calcium magnesium yttrium oxide CaMgY$_4$O$_8$ (No. 38)
functional: r²SCAN+D3(BJ)
mean electronic relative permittivity: 3.854
long-wavelength refractive index (mean over directions): 1.963